DFT results

We ran r2SCAN on CaNi₃Ti₄O₁₂ in Im3̄ and found that its net spin moment is 0.30 Bohr magnetons per atom.